Simulation summary

VCoGa2 (P4/mmm) by DFT-HSE06 → D(E) averaged from about 0.2 eV below to about 0.2 eV above EF 0.321 states/eV per atom, Fermi velocity averaged over the Fermi surface 5.118 10⁵ m/s, Hill shear modulus 92.36 GPa, modulus of elasticity (Hill average) 236.9 GPa, C11 322.9 GPa, C12 86.74 GPa
ScPt2In (Cmcm) by r²SCAN+D3(BJ)+SOC → D(E) averaged from about 0.2 eV below to about 0.2 eV above EF 0.422 states/eV per atom
Au2PtIn (I4/mmm) by DFT (LDA) → D(E) averaged from about 0.2 eV below to about 0.2 eV above EF 0.363 states/eV per atom, Fermi velocity averaged over the Fermi surface 9.241 10⁵ m/s
Ti2Ir3Al (P4/mmm) by AM05 → D(E) averaged from about 0.2 eV below to about 0.2 eV above EF 0.605 states/eV per atom
Al4NSb3 (I-42m), +4.5% uniaxial strain along [110] by DFT-PBEsol → D(E) averaged from about 0.2 eV below to about 0.2 eV above EF 0.092 states/eV per atom, strain energy Es 11.76 meV/atom, stress along the uniaxial loading direction (positive for tension) 3.476 GPa
ordered Sn0.125Ge0.25Si0.625 (P3m1) by DFT (LDA) → D(E) averaged from about 0.2 eV below to about 0.2 eV above EF 0.116 states/eV per atom
ZnAgIn (P4/nmm) by r²SCAN+SOC → D(E) averaged from about 0.2 eV below to about 0.2 eV above EF 0.254 states/eV per atom
Pt7Ni2 (P-31m), at 7.5 GPa by DFT-HSE06 → D(E) averaged from about 0.2 eV below to about 0.2 eV above EF 0.495 states/eV per atom, spin polarisation near the Fermi level -4.38 %, highest spin moment of any atom 1.470 μB